Simulation summary

## Ba4InSbO8 (Cmmm)
r²SCAN results
Ba root mean square displacement (1D RMSD) at 0 K: 0.036 Å
In root mean square displacement (1D RMSD) at 0 K: 0.031 Å
Sb root mean square displacement (1D RMSD) at 0 K: 0.029 Å
O root mean square displacement (1D RMSD) at 0 K: 0.063 Å

## monoclinic C6H18Cl4MnN2 (P21/c)
r2SCAN+rVV10 results
ΔH_f: -0.49 eV/atom

## Sr5V3O12F (P63/m)
r²SCAN results
Sr root mean square displacement (1D RMSD) at 0 K: 0.042 Å
V root mean square displacement (1D RMSD) at 0 K: 0.039 Å
O root mean square displacement (1D RMSD) at 0 K: 0.065 Å
F root mean square displacement (1D RMSD) at 0 K: 0.074 Å

## monoclinic AgPS3 (C2/m), S(2p) photoemission peak, reference: 2H-TaS2, in space group 194
r²SCAN results
VBM-referenced binding energy (BE): 161.78 eV
core-level shift: 0.97 eV
core-level binding energy shift due to initial-state effects: 0.27 eV
screening contribution to the core-level shift: 0.69 eV

## ZnSnP2 (P-4m2), holes
HSE06 + spin-orbit coupling results
thermopower at 900 K for a doping level of 1e+18 cm⁻³: 668 μV K⁻¹
thermopower at 900 K for a doping level of 1e+19 cm⁻³: 471 μV K⁻¹
thermopower at 900 K for a doping level of 1e+20 cm⁻³: 279 μV K⁻¹
thermopower at 900 K for a doping level of 1e+21 cm⁻³: 115 μV K⁻¹

## tetragonal La2Hf2O5Te2 (I4/mmm), for T = 600 K
r2SCAN+rVV10 results
v_median of heat carriers along the axis of smallest κ: 1.9 km s⁻¹
median lifetime of the phonons responsible for heat conduction along the hardest heat-flow direction: 22 ps

## rhombohedral Ba3Gd4O9 (R3)
HSE results
high-frequency dielectric constant: 3.76
index of refraction (n): 1.94
optical birefringence: 0.016
normal-incidence reflectivity from ε_∞: 0.102
electronic polarisability: 32.4 Å³ per formula unit

## C54 TiGe2 (Fddd), Ge(3d) photoemission peak, reference: germanium, in space group 227
r²SCAN results
XPS binding energy referenced to E_F: 28.75 eV
core-level shift: -0.61 eV
core-level binding energy shift due to initial-state effects: -0.26 eV
screening contribution to the core-level shift: -0.35 eV